First-principles data

* In₄Ga₂P₃Sb₃ (space group C2), neutral vacant Ga site, 24-atom host supercell, chemical potentials taken from the elemental phases: MACE-MPA-0 (machine-learned potential) formation energy 1.98 eV
* MoPt₄Ni₃ (space group C2/m), neutral Pt-on-Ni antisite defect (next to 4 Ni and 8 Pt), 32-atom host supercell, chemical potentials taken from the elemental phases: vdW-DF2 (remark: doubtful: it includes the strain energy of another functional's geometry) formation energy 1.14 eV
* TaRuCoGa (space group F-43m), neutral Ga-on-Ru antisite, 32-atom cell, from the pure elements: DFT (PBEsol) formation energy 1.75 eV
* Mg₄Ag₃ (space group R3̄), neutral vacant Ag site, silver-rich, 28 atoms/cell: OFR2 (remark: doubtful: it includes the strain energy of another functional's geometry) formation energy 0.78 eV
* Nb₄VN₅ (space group P6̄m2), neutral vacant vanadium site, 40-atom host supercell, chemical potentials taken from the elemental phases: MACE-MPA-0 (machine-learned potential) formation energy 1.69 eV
* Au₆Ag₂Ge (space group Cmmm), neutral Ag-on-Au antisite defect (next to 2 Ag, 7 Au and 2 Ge), 27-atom host supercell, chemical potentials taken from the elemental phases: PET-OMAD-S (machine-learned potential) formation energy -0.04 eV
* Sc₃ZnO (space group P6₃/m), neutral N interstitial, 30-atom host supercell, chemical potentials taken from the elemental phases: DFT-LDA (remark: doubtful: it includes the strain energy of another functional's geometry) formation energy -3.25 eV
* K₂MgCoH₆ (space group P3̄), neutral vacant H site, 30-atom host supercell, chemical potentials taken from the elemental phases: HSE06 hybrid DFT (remark: doubtful: it includes the strain energy of another functional's geometry) formation energy 0.15 eV
* Sc₂TiNi₉ (space group P4/mmm), neutral B interstitial, 48-atom host supercell, chemical potentials taken from the elemental phases: HSE06 hybrid DFT (remark: doubtful: it includes the strain energy of another functional's geometry) formation energy -2.49 eV
* Ti₂HfNb₂C₅ (space group R3m), neutral vacant Hf site, 40-atom host supercell, chemical potentials taken from the elemental phases: DFT (PBEsol) (remark: doubtful: the cell's symmetry or starting geometry may have kept it from a lower structure) formation energy 7.90 eV
* MnS₂ (space group Pm), neutral interstitial S, manganese-rich, 24 atoms/cell: vdW-DF2 (remark: doubtful: it includes the strain energy of another functional's geometry) formation energy 3.79 eV
* Hf6Al2N (space group Fm-3m), neutral C interstitial, 36-atom cell, from the pure elements: HSE06 hybrid DFT (remark: doubtful: it includes the strain energy of another functional's geometry) formation energy -0.81 eV
* Ca₂Cu₄AlGe₃ (space group P4̄m2), neutral vacant Ge site (5-fold site), 30-atom host supercell, chemical potentials taken from the elemental phases: SevenNet-0 (machine-learned potential) formation energy 1.55 eV
* Cd6Zn2SSe7 (space group P3m1), neutral Zn-on-Cd antisite (site 3 of 6), 48-atom cell, from the pure elements: r2SCAN+D3(BJ)-ATM (remark: doubtful: it includes the strain energy of another functional's geometry) formation energy -0.11 eV
* InGaNAs (space group Pmm2), neutral vacant Ga site, 32-atom host supercell, chemical potentials taken from the elemental phases: optPBE-vdW (remark: doubtful: it includes the strain energy of another functional's geometry) formation energy 0.94 eV
* RhPdCuIn (space group F4̄3m), neutral vacant Pd site, 32-atom host supercell, chemical potentials taken from the elemental phases: DFT (PBEsol) formation energy 1.35 eV